Simulation summary

Formula, Symmetry, System, Method, Remark, Result
ZnPd7, Fm-3m, in the unit cell of Au7Zn, PBEsol+SOC, -, calculated band gap 0.0 eV
PbRhTa, F-43m, -, PBEsol, -, lowest optical phonon at the zone centre (negative if imaginary) 139.1 cm⁻¹; mean electronic relative permittivity 21.89; long-wavelength refractive index (mean over directions) 4.679; birefringence (extraordinary less ordinary index) 0.000
SnTiZrSe6, P3m1, -, HSE06+D3, -, lattice constant a 3.717 Å; lattice constant c 18.80 Å; density 5.402 g/cm³; mean distance to the nearest neighbour 2.642 Å; shortest distance from Se to its first shell of neighbours 2.582 Å; longest distance from Se to its first shell of neighbours 2.673 Å
Pt5CdP, P4/mmm, -, PBEsol, without LO-TO splitting, highest zone-center phonon frequency 336 cm-1
PtNiSi4, R-3m, -, PBEsol, -, phonon-limited resistivity at 300 K 18 μΩ cm
BaHBrCl, Pm, -, MACE-MPA-0 (machine-learned potential), -, volume 28 Å³/atom
ZnMgY4, P4/mmm, -, PBEsol, -, density of states within about 0.2 eV of the Fermi level 1.432 states/eV per atom; shear modulus (Hill average) 22.98 GPa; Young's modulus (Hill average) 59.05 GPa; elastic constant C11 72.13 GPa; elastic constant C12 33.01 GPa; elastic constant C13 38.66 GPa
delafossite PdRhO2, -, "-3% strain along the [11-20] axis, no transverse cell relaxation", HSE06, -, "density of states within about 0.2 eV of the Fermi level 0.086 states/eV per atom; energy relative to the unstrained cell 9.674 meV/atom; uniaxial stress, positive in tension -8.847 GPa"